Computed values

Ag4S5O (C2); DFT (PBEsol); formation energy: 0.17 eV atom⁻¹